Computed values

Within r2SCAN+rVV10, monoclinic MgCeTl₂Se₄ (P2/m) is found to have a b-axis electron effective mass of 13 m_0.
orthorhombic Al₅Pd₆ (Immm) was studied in r2SCAN meta-GGA, where its imaginary part of the interband dielectric function at 0.5 eV equals 101, its imaginary part of the interband dielectric function at 0.75 eV equals 54, its imaginary part of the interband dielectric function at 1 eV equals 30, its imaginary part of the interband dielectric function at 1.25 eV equals 17, its imaginary part of the interband dielectric function at 1.5 eV equals 12 and its imaginary part of the interband dielectric function at 2 eV equals 7.1.